1. CuAu-I ordered InGaAs<sub>2</sub>, nearest-neighbor Sn<sub>In</sub>–H<sub>i</sub> pair, ordered model with indium and gallium on alternate (001) planes (actual alloy mostly disordered), defect charge 0: DFT-r2SCAN mean Bader charge on 3 As atoms at 2.7 Å from the defect centre -0.67 e, Q_In (Bader, single atom at r = 3.0 Å from the defect centre) 0.75 e, mean Bader charge on 2 Ga atoms at 3.1 Å from the defect centre 0.70 e, Q_As (Bader, single atom at r = 3.6 Å from the defect centre) -0.68 e, mean Bader charge on 2 As atoms at 3.7 Å from the defect centre -0.68 e, Q_As (Bader, single atom at r = 3.8 Å from the defect centre) -0.67 e
2. zinc-blende GaAs [F-43m], Ga on As's site next to S on As's site, charge -1, atom: As with 4 Ga at 2.43 to 2.48 Å, 4.0 Å from the defect: DFT-r2SCAN As Bader charge q (ground state) -0.67 e, change in As Bader charge relative to the perfect crystal 0.00 e